Computed values

scandium aluminum chloride (ScAlCl$_6$) [#146], 2D form, 2 layers / rev-vdW-DF2 / electron affinity (EA) 4.38 eV
Pd-Ag-Cu compound Pd$_2$AgCu$_3$, (101)-oriented film, about 8 Å thick ({310} on the underlying cubic axes), with Au for the outermost Cu / PBEsol / work function φ 4.86 eV
Ti-Rh-Al compound TiRh$_6$Al$_5$ [#65], neutral missing aluminum atom (site 3 of 3), 36-atom cell, from the pure elements / rev-vdW-DF2 (remark: doubtful: it includes the strain energy of another functional's geometry) / defect formation enthalpy ΔH$_f$ 1.93 eV
Zr3InN2 [P63/mmc], P substituting for N, 1 in 12 / r2SCAN / lattice constant a 3.297 angstrom / lattice constant c 20.40 angstrom / average nearest-neighbor distance at the 6-coordinate dopant site 2.477 angstrom / relative change in volume per atom 2.545 %
Nb-Mo compound Nb$_{10}$Mo [#12] / HSE06 / calculated bandgap energy 0.00 eV
ZrNbCN [#25], neutral missing niobium atom (next to 4 C and 2 N), 32-atom cell, from the pure elements / PET-OMat-S (machine-learned potential) / defect formation enthalpy ΔH$_f$ 3.73 eV
K2Hg2AsSb [P3m1] / r2SCAN / calculated gap between the highest occupied and lowest unoccupied levels 0.000 eV
yttrium copper phosphide (YCu$_3$P$_2$) [#12], (001) surface plane, 19.0 Å film / HSEsol / work function φ 2.49 eV